polar orthorhombic (Pca21) ZrO2 with B on 12.5% of the cation sites and compensating vacancies on 3.12% of the O sites, stress-free, one quasi-random Zr28B4O62 cell by LDA (remark: not checked against measurements; the polar phase is strongly distorted) -> bulk modulus (Voigt–Reuss–Hill average) 179 GPa, shear modulus (Voigt–Reuss–Hill average) 76 GPa
pristine m-HfO2(-111), ordered monolayer of the phosphonic acid C2H7O3P (R-PO(OH)2 → RPO3H* + H*, R = ethyl, H* on a surface anion), packing density 2.29 molecules/nm², 1 per supercell by rev-vdW-DF2 (remark: protons moved, so the layer isn't quite the equation's product) -> mean molecule–substrate bond count 3 per molecule, average O–Hf bond length (molecule–surface) 2.16 Å
the reaction PF* → F* + P* on Si-terminated tetragonal MoSi2(112) by optB88-vdW//rev-vdW-DF2 (remark: the same calculation in rev-vdW-DF2 missed its lab check) -> intrinsic activation energy of the surface step, from the adsorbed reactant 0.43 eV
Si3Ge (P-4m2) with C on 12.5% of the Ge sites (1.5×10²¹ cm⁻³), ordered alloy, periodic array of neutral dopants, at the undoped r2SCAN lattice, no spin-orbit coupling by TASK on r²SCAN geometries (remark: the same calculation in HSE06 missed its lab check) -> calculated bandgap shift upon doping, measured between the host-like band edges 0.016 eV
amorphous InGaZnO4 with a low mass density of 5.53 g cm⁻³, O atom (bonded to 1 In and 2 Ga; to 1 In, 2 Ga and 1 Zn without the defect; 3.49 Å from the defect) at an O vacancy (charge +2; the missing O was bonded to 2 In and 1 Ga; nearest metals In at 2.5 Å, Ga at 3.0 Å, In at 3.0 Å, Zn at 3.1 Å and In at 3.3 Å) by r2SCAN (remark: such values missed their lab check; a learned potential made the glass) -> ¹⁷O NMR quadrupolar coupling parameter C_Q 3.69 MHz, electric-field-gradient (EFG) asymmetry η 0.89
2H polytype of MoTe2 (P63/mmc) with niobium replacing 12.5% of the molybdenum (1.6×10²¹ dopant atoms per cm³), bulk layered compound, periodic impurities in the neutral charge state, lattice vectors from r2SCAN+rVV10 before doping, SOC off by r²SCAN on r²SCAN+rVV10 geometries (remark: not checked against measurements) -> calculated band gap Eg of the undoped host 0.878 eV
Pca2₁ ZrO2 with 12.5% Sc on cation sites, compensated by vacancies on 3.12% of O sites, cell relaxed to zero stress, single Zr28Sc4O62 SQS, all units switched together via the tetragonal structure by PBEsol (remark: the same calculation in r2SCAN+rVV10 missed its lab check; the polar phase is strongly distorted; real films switch at far lower fields) -> forward intrinsic coercive field (maximum-slope estimate from the switching path) 6.0 MV/cm, homogeneous-switching coercive field from the path's steepest slope, backward 5.1 MV/cm
methylated amorphous SiO2 (a model of SiOCH), with 2.8 Si-CH3 and 1.4 OH per nm², reaction O-[C4H12NSi]* + MoCl5 → O-MoCl4* + [C4H12NSi]Cl at a full inhibitor layer of bis(dimethylamino)dimethylsilane (bound by SiMe2(NMe2)2 + H* → SiC4H12N* + C2H7N; 0.7 per nm²), 1.45 nm² cell by r²SCAN+rVV10 (remark: not checked against measurements; one patch of a glass that a learned potential made; the adsorbed precursor is ionized, so this holds only at about one per cell; the slab may have a lower form) -> barrier height measured from the adsorbed state 2.87 eV
bare W(110), reaction EtSH → SEt* + H* (dissociative adsorption), 1.13 nm² cell by r²SCAN+rVV10 -> zero-point energy correction to the activation energy from the adsorbed state -0.05 eV, ΔE_ZPE of the TS with respect to the separated reactants 0.00 eV, change in the pre-reaction adsorption energy on including ZPE 0.05 eV, ZPE contribution to the overall reaction energy, from the separated reactants to the product -0.01 eV
cubic InAs (#216), carbon-on-arsenic substitution, in the q = -1 charge state by HSE06 -> interatomic separation r(C-In) for the 4 In atoms closest to C 2.25 Å, k_stretch(C–In) for the 4 nearest In atoms 6.3 eV/Å²
fcc Ir(111) / ~10 Å melt-quenched W2C / fcc Ir(111) junction, energy minimum of 3 small configurations, bottom-up stacking, close-packed rows parallel, lead orientations aligned by PBEsol (remark: the same calculation in r2SCAN missed its lab check; a learned potential made the glass) -> rigid work of separation at the weakest rigid cut 4.53 J/m2, work of separation with relaxation, at the weakest rigid cut 4.37 J/m2, W_sep (rigid), lower Ir to W2C 6.35 J/m2, unrelaxed work of separation of the W2C/upper Ir interface 6.32 J/m2
W adatom on a free-standing 1H-WS2 monolayer with two neighbouring V_S2 column vacancies, top and bottom S missing in each by HSE06+rVV10 on r²SCAN+rVV10 geometries (remark: not checked against measurements; leaving the opening costs more) -> through-sheet diffusion barrier from where the atom lands 2.05 eV